DFT-r2SCAN gives one impact of a neutral 25 eV Kr atom on amorphous SiO2 with 4.1 Si-CH3 per nm² (incident along the normal, on a line that passes 0.98 Å from H 1.2 Å above the top and 1.54 Å from H 1.4 Å above the top, slab at 0 K, at the moment of the greatest force on the projectile) (remark: not checked against measurements; one trajectory, not a mean; a learned potential made the glass) a potential energy relative to the slab at rest and the projectile at infinity of 6.56 eV.
DFT-r2SCAN predicts that one impact of a neutral 5 eV Cl atom on (2×1)-reconstructed silicon (100) surface with one chlorine atom bonded to each dimer atom (incident at 0° to the surface normal, trajectory 1.91 Å and 0.14 Å from two Si atoms at depths of 1.2 Å and 2.5 Å below the top respectively, 0 K slab, snapshot at peak projectile force) (remark: not checked against measurements; one trajectory, not a mean) has a potential energy relative to the slab at rest and the projectile at infinity of 2.38 eV.
PBEsol on r2SCAN geometries predicts that one impact of a neutral 50 eV Ar atom on bare Mo(110) (incident at 75° from the normal, on a line that passes 1.79 Å from Mo at the top and 1.24 Å from Mo at the top, slab at 0 K, at the moment of the greatest force on the projectile) (remark: not checked against measurements; one trajectory, not a mean) has a potential energy relative to the slab at rest and the projectile at infinity of 2.55 eV.